Computed values

An O atom (neighbours Zn at 2.03 Å (which has 5 O), In at 2.05 Å (6 O), In at 2.14 Å (4 O); 3.57 Å from the defect) at an O vacancy holding one H (charge -1; as H on metal; the missing O was bonded to 1 In, 1 Ga and 1 Zn; nearest metals Zn at 1.6 Å, In at 2.0 Å, Ga at 2.5 Å, Zn at 3.1 Å and Zn at 3.5 Å) in amorphous InGaZnO4 cooled from the melt at 270 K/ps was studied in r2SCAN (remark: such values missed their lab check; a learned potential made the glass; it may ionize in a larger cell; metals trap two of the electrons, and in HSE06 such forms are almost never as stable as charge +1; includes a lasting rearrangement of the glass), where its oxygen-17 quadrupolar coupling C_Q equals 5.28 MHz and its quadrupolar asymmetry parameter ηQ equals 0.09.